Calculated properties

Task: estimate the rev-vdW-DF2 result for orthorhombic Ga₃BP₃Bi (Amm2).
Answer: formation energy per atom -0.11 eV per atom

Q: What does r²SCAN give for InAl2PAs2 (I-4m2) (-3% uniaxial strain along [110], other dimensions held)?
A: The ⟨dNN⟩ is 2.434 Å, the minimum first-shell coordination distance d_min of In is 2.581 Å and the longest In–X distance (X = first-shell neighbor) is 2.581 Å.

Task: estimate the optB88-vdW+U result for hexagonal chromium diphosphide (P6₃/mmc).
Answer: lowest zone-center optical phonon frequency (negative if imaginary) 108.3 cm^-1

Task: estimate the r²SCAN result for monoclinic Na₂LaBiTe₄ (P2/m).
Answer: volume per atom 34.0 A^3/atom

Task: estimate the r²SCAN result for monoclinic ordered ZnGa₀.₅Al₀.₅ (C2/m).
Answer: formation energy per atom 0.07 eV per atom

Task: estimate the HSE result for Cu2SnS2Se (Imm2).
Answer: computed energy band gap 0.58 eV

Q: What does vdW-DF2 give for tetragonal MgCdPbZnSe₄ (I4̄) (uniaxially strained by +1% along [110])?
A: The strain energy Es is 0.187 meV atom⁻¹ and the uniaxial stress (+ tensile, − compressive) is 0.192 GPa.

Task: estimate the GGA-PBEsol result for monoclinic Ga₂AlP₂As (Cm).
Answer: static dielectric constant ε0 12.6

Q: What does GGA-PBEsol give for monoclinic Ba₂SrAl₂O₆ (C2/m)?
A: The volume per atom is 16.6 A^3/atom.

Q: What does r²SCAN give for ZrAuAl (P63/mmc) (+1.5% uniaxial strain along [11-20])?
A: The density of states N(E) averaged over approximately EF ± 0.2 eV is 0.766 states/eV per atom, the strain energy Es is 2.531 meV atom⁻¹ and the uniaxial stress (+ tensile, − compressive) is 2.416 GPa.

Task: estimate the HSE result for rhombohedral NiSnF₆ (R3̄) (10 GPa).
Answer: computed energy band gap 5.44 eV

Task: estimate the r²SCAN result for MgZnSeTe (Cc).
Answer: direction-averaged hole mass mh (harmonic mean) 0.437 m₀, shear modulus (VRH average) 20.14 GPa, aggregate Young's modulus Y (VRH) 53.17 GPa, Hill-averaged Poisson ratio 0.320 and vL (polycrystal) 4.135 km s⁻¹